DFT results

## Ta7Mo (space group P4/mmm, #123)
HSE06 hybrid DFT results
lowest zone-center optical phonon frequency (negative if imaginary): 91.30 cm^-1

## Na2LaScSeS3 (space group Pm, #6), (010) biaxial strain, ε = +1%
r2SCAN meta-GGA results
maximum first-shell bond length around selenium: 3.034 Å
strain perpendicular to the (010) plane: -0.520 %